Calculated properties

Within ωB97M-V/SMD//B3LYP-D4 with no outer waters, [Fe(C2H5O7P2)(OH)(H2O)3]⁻(aq) (octahedral, sextet, ligand bound by 2 phosphoryl O, protonated at alcohol O and phosphoryl O; ligand, in any protonation state: 1-hydroxyethane-1,1-diphosphonate) is found to have an E_HOMO of -9.520 eV, a LUMO energy level (E_LUMO, potentially a diffuse state) of -0.657 eV, a ΔE_solv (continuum model) of -465.5 kJ/mol and a dipole moment (origin at the center of mass) of 20.29 D.